Within r²SCAN+rVV10, Sr$_3$Ca$_4$Bi$_4$ [Immm, no. 71] is found to have an electric field gradient V$_{zz}$ at Ca of -1.62 ×10²¹ V/m², an asymmetry parameter of the electric field gradient at Ca of 0.31, a Ca quadrupolar coupling constant C$_Q$ (absolute value) of 1.60 MHz and a maximum calcium nuclear quadrupole resonance (NQR) frequency of 0.340 MHz.